Q: What does DFT-r2SCAN give for ScHf3Cu2 (P4mm)?
A: The Vzz(Sc) is -1.21 ×10²¹ V/m², the EFG asymmetry (Sc) is 0.00, the unsigned quadrupole coupling constant (QCC) of Sc is 6.43 MHz and the Sc NQR frequency ν_NQR (highest line) is 1.38 MHz.

Q: What does DFT-r2SCAN give for PdAu6In2 (C2/m)?
A: The elastic constant C11 is 140 GPa, the elastic constant C12 is 121 GPa, the elastic constant C13 is 120 GPa, the elastic constant C22 is 162 GPa, the elastic constant C23 is 138 GPa and the elastic constant C33 is 173 GPa.

Task: estimate the DFT-r2SCAN result for Ag1 Al2 Ga1 Zn1 (#11).
Answer: number of electrons in occupied 4p states per Ga atom 2.2, normalized first moment of the occupied Ga 4p projected density of states about EF -4.18 eV, number of electrons in occupied 3p states per Al atom 2.3 and normalized first moment of the occupied Al 3p projected density of states about EF -4.15 eV

Task: estimate the r2SCAN shifted to the HSE06 gap result for N2 S1 Te2 Y4 (#12).
Answer: refractive index in the long-wavelength limit 2.61, clamped-ion dielectric permittivity ε(∞) 6.83, index of refraction at 589 nm 2.91, birefringence in the long-wavelength limit 0.133, Δn(589 nm) 0.287 and lowest photon energy with direct absorption coefficient α_dir ≥ 1 μm⁻¹ 1.80 eV